Simulation summary

[DFT (r2SCAN)] Ce3Nd4PmN8 (R-3m) (remark: 4f levels left out): computed band gap = 0.00 eV
[DFT (r2SCAN)] hexagonal C2SiV3 (P63/mmc): computed band gap = 0.00 eV
[hybrid DFT (HSE06)] rhombohedral AuLaSSb (R-3m): computed band gap = 0.00 eV
[r²SCAN+rVV10] orthorhombic AsAuTe (Pca21): computed band gap = 0.48 eV
[hybrid DFT (HSE06)] trigonal CdCl6KLa (P-31c): computed band gap = 5.80 eV
[hybrid DFT (HSE06)] Ag3ZrBr8 (R-3m): computed band gap = 0.00 eV
[hybrid DFT (HSE06)] tetragonal MnO6PaRa2 (I4/mmm): computed band gap = 3.08 eV
[hybrid DFT (HSE06)] Ti3Sn7O20 (Cmmm): computed band gap = 3.70 eV
[hybrid DFT (HSE06)] rhombohedral Li4Se8SmTb3 (R-3m) (remark: 4f levels left out): computed band gap = 2.26 eV
[DFT (r2SCAN)] TlCdHfF7 (Cmcm): computed band gap = 5.59 eV
[hybrid DFT (HSE06)] beta-protactinium trihydride: computed band gap = 0.00 eV
[DFT (r2SCAN)] Nb2Ru3Ga (Cmmm): computed band gap = 0.00 eV
[hybrid DFT (HSE06)] rhombohedral Ir3NpO12Rb2 (R-3m): computed band gap = 0.00 eV
[GW (G₀W₀@r²SCAN)] trigonal praseodymium oxysulfide (P-3m1) (remark: 4f levels left out): computed band gap = 4.63 eV
[hybrid DFT (HSE06)] tetragonal gold monoselenide (I4/m): computed band gap = 0.00 eV; vs measured: AuSe (α, C2/m): band gap 0.6 eV (bulk)
[DFT (r2SCAN)] tetragonal HfSnZr (P4/nmm): computed band gap = 0.00 eV